First-principles data

Calculations on the reaction O-H* + Si(OEt)4 → O-Si(OEt)3* + EtOH (first ligand exchange) on α-cristobalite SiO₂(101) with 4.9 Q3 silanols (single Si-OH) per nm² (1.63 nm² surface cell) with r²SCAN+rVV10 (remark: not checked against measurements) yield an adsorption energy before reaction (negative if bound) of -1.31 eV, a reaction energy (from the separated reactants to the separated products) of -0.89 eV, a reaction energy (from the separated reactants to the separated products, at the best site found) of -1.06 eV, a reaction energy (from the separated reactants to the adsorbed products, before desorption) of -1.44 eV and a desorption energy of the gaseous product of 0.55 eV.

Calculations on an F atom (bonded to C; one of 6 alike) of intact adsorbed hexafluorobutadiene on (2×2)-O/Ru(0001) (0.25 ML, hcp hollow) (adsorbed at a surface density of 0.99 × 10¹⁴ per cm²) with RPBE ΔSCF on r²SCAN+rVV10 geometries (remark: not checked against measurements; at best metastable, as a reacted form is lower; a bond of the surface opens) yield a core-level F 1s binding-energy shift (relative to F bonded to C in gaseous C4F6, 1.31 Å from its heavy neighbour, after adding the adsorbate-free surface's work function) of -4.24 eV.

With r2SCAN, we obtain for an O atom (bonded to 1 In and 2 Ga; to 1 In, 2 Ga and 1 Zn without the defect; 3.03 Å from the defect) at an O vacancy (charge 0; the missing O was bonded to 2 In and 1 Ga; nearest metals Ga at 1.6 Å, In at 1.7 Å, In at 2.5 Å, In at 3.5 Å and In at 3.5 Å) in amorphous InGaZnO4 (cooled at 270 K/ps) (remark: not checked against measurements; a learned potential made the glass; with the core hole its sign may differ) an initial-state O 1s binding-energy shift (relative to its element's mean in the defect-free film) of -0.04 eV and an initial-state O 1s binding-energy shift (relative to the same atom without the defect) of -0.18 eV.

Calculations on the gas-phase insertion TaF5 + SiF2 → Ta(SiF3)F4 with ωB97M-V//ωB97X-D3(BJ) (remark: this method missed its lab check on transition metals' reaction enthalpies) yield a reaction enthalpy at 298 K of -83.3 kJ/mol, a Gibbs energy of reaction at 100 °C and 1 bar of -26.4 kJ/mol, a Gibbs energy of reaction at 200 °C and 1 bar of -10.5 kJ/mol, a Gibbs energy of reaction at 300 °C and 1 bar of 5.4 kJ/mol and a Gibbs energy of reaction at 400 °C and 1 bar of 21.2 kJ/mol.

Calculations on HfCl4 adsorbed on a full inhibitor layer of butyl(dimethylamino)dimethylsilane (bound by SiMe2(nBu)(NMe2) → SiC8H20N* + ½ H2; 2.0 per nm²) on bare W(110) (1.48 nm² cell) with rev-vdW-DF2//r²SCAN+rVV10 (remark: not checked against measurements) yield a molecular adsorption energy (negative if bound) of -0.36 eV.

With RPBE//rev-vdW-DF2, we obtain for the reaction Cu(cyclo[CH2CH2CHCHCH2CHCHCH])* → Cu* + cyclo[CH2CH2CHCHCH2CHCHCH]* on Al-terminated θ-CuAl2(001) (remark: the saddle has no imaginary mode on a rigid slab; the surface itself rearranges) an activation barrier from the adsorbed reactant of 0.49 eV.

Calculations on the reaction [C5H7O2]* + Hf(NEtMe)4 → NEtMe* + [C5H7O2]Hf(NEtMe)3* (Hf(NEtMe)4 = tetrakis(ethylmethylamido)hafnium) at a full inhibitor layer of acetylacetone (enol) (bound by Hacac + OH* → C5H7O2* + H2O; 3.3 per nm²), less one molecule per cell, on a-HfO₂ with an OH site density of 6.7 sites/nm² (1.19 nm² periodic slab, gas held at 10 Pa) with transition-state theory on r²SCAN+rVV10 (remark: not checked against measurements; crowded by its periodic images; from a constrained structure, not a true saddle; one patch of a glass that a learned potential made; other bonds change too; the product can fall back, so it assumes a further step that takes 1 s; with estimated vibrations) yield a log10 of the net rate per site in s⁻¹, ignoring competing reactions (150 °C) of -25.3, a log10 of the net rate per site in s⁻¹, ignoring competing reactions (250 °C) of -22.1 and a log10 of the net rate per site in s⁻¹, ignoring competing reactions (350 °C) of -20.9.

With r2SCAN, we obtain for cleavage through a sheet of Bi on Al sites in the (111) plane of Al [Fm-3m] (3.63 Bi per nm² or 1 per 4 primitive cells of the plane, neutral cell, cut between atomic planes 2.30 Å apart, with Bi in the crystal before cleaving) (remark: the guests' form in the crystal is probably only metastable) a Bader charge of Bi of -1.31 e, a shortest Bi-Al distance of 2.82 Å and an expansion normal to the sheet of 0.32 Å.

With r2SCAN, we obtain for antipolar orthorhombic (Pbca) HfO2 with Sm on 6.25% of the cation sites and compensating vacancies on 1.56% of the O sites (stress-free, one quasi-random Hf30Sm2O63 cell) (remark: not checked against measurements) a shortest edge of the pseudocubic cell of 5.047 Å, a middle edge of the pseudocubic cell of 5.095 Å and a longest edge of the pseudocubic cell of 5.252 Å.

With B2GP-PLYP-D3(BJ)//ωB97X-D3(BJ), we obtain for bond scission in a free BH(NH₂) molecule to form BH and NH₂ (remark: not checked against measurements) a bond dissociation energy at 0 K of 5.12 eV.

Calculations on the reaction N2H4* + Br* → NH2NH* + HBr* on N/Ti-terminated TiN(100) with harmonic transition-state theory on rev-vdW-DF2 (remark: this method missed its lab check on barriers; freeing the products takes more than this barrier; a lower minimum lies just before the saddle; only an estimate, as no saddle converged; a reactant or product has no intact minimum) yield a log10 of the forward rate constant in s⁻¹ (200 °C, per site at unit coverages) of -0.4, a log10 of the forward rate constant in s⁻¹ (300 °C, per site at unit coverages) of 2.2 and a log10 of the forward rate constant in s⁻¹ (400 °C, per site at unit coverages) of 4.0.

With transition-state theory on optB88-vdW//r²SCAN+rVV10, we obtain for bis(ethylcyclopentadienyl)ruthenium adsorbed on a full inhibitor layer of hexafluoroacetylacetone (enol) (bound by Hhfac + NH2* → C5HO2F6* + NH3; 1.7 per nm²), less one molecule per cell, on non-crystalline Si₃N₄ with 4.3 surface NH₂ and 4.3 surface NH per square nanometer (1.16 nm² supercell) (remark: not checked against measurements; one patch of a glass that a learned potential made; the slab has a lower form; with estimated vibrations) a Arrhenius activation energy of molecular desorption (250 °C) of 1.38 eV, a log10 of the rate constant of molecular desorption in s⁻¹ (150 °C) of 1.8, a log10 of the rate constant of molecular desorption in s⁻¹ (250 °C) of 5.0 and a log10 of the rate constant of molecular desorption in s⁻¹ (350 °C) of 7.1.

With rev-vdW-DF2//r²SCAN+rVV10, we obtain for the reaction Ti(NMe2)4 → C8H23N4Ti* + H* (by C-H scission; Ti(NMe2)4 = tetrakis(dimethylamido)titanium) on pristine Cu(111) (0.88 nm² supercell) (remark: not checked against measurements) a reaction energy (from the separated reactants to the adsorbed products) of -0.38 eV.

With optB88-vdW//rev-vdW-DF2, we obtain for splitting of NH₂NH* into co-products NH₂* and NH* on the (111) face of molybdenum (remark: the same calculation in rev-vdW-DF2 missed its lab check) an activation barrier from the adsorbed reactant of 0.31 eV.

With r²SCAN+rVV10, we obtain for the Ti(W) defect in tungstenite (WS₂) [P6₃/mmc, hexagonal] a Bader charge of the Ti atom (defect charge 0) of 1.66 e, a Bader charge of the Ti atom (defect charge -1) of 1.64 e and a Bader charge of the Ti atom (defect charge -2) of 1.62 e.

Calculations on an isolated system of one neutral xenon atom and one neutral lead atom (lowest state identified, atoms colliding head-on, vs. initial relative kinetic energy) with scalar-relativistic ωB97M-V (remark: not checked against measurements) yield a distance of closest approach (at 300 eV) of 1.063 Å, a distance of closest approach (at 1000 eV) of 0.794 Å and a distance of closest approach (at 3000 eV) of 0.581 Å.